Simulation summary

At the PBE level, LiLaAg<sub>2</sub> in No. 123 (-0.8% uniaxial strain along [110]) shows an atomic volume of 23.8 Å³ per atom.
At the LDA level, SrTiO2Se in Pmm2 (at 7.5 GPa) shows a calculated energy gap of 1.05 eV.
At the PET-OMat-S (machine-learned potential) level, BaTe<sub>3</sub> in No. 113 (+1.2% uniaxial strain along [100]) (remark: without LO-TO splitting) shows a highest-frequency Γ mode without LO–TO splitting of 139 cm⁻¹.
According to LDA, B20 CoGe in P213 has a formation energy of -0.34 eV atom⁻¹.
At the r2SCAN level, SnGeSi<sub>2</sub>O<sub>8</sub> in No. 6 (+2% biaxial strain in the (001) plane) shows a calculated lowest direct bandgap of 2.788 eV.
According to EAM (force field), CuNiAl<sub>3</sub> in No. 156 (remark: without LO-TO splitting) has a highest-frequency Γ mode without LO–TO splitting of 308 cm⁻¹.
According to r2SCAN, cubic ZrO<sub>2</sub> in No. 225 has an effective mass of electrons of 0.85 m_e.
At the Stillinger-Weber (force field) level, CdZnSSe in Pmm2 shows an atomic volume of 23.8 Å³ per atom.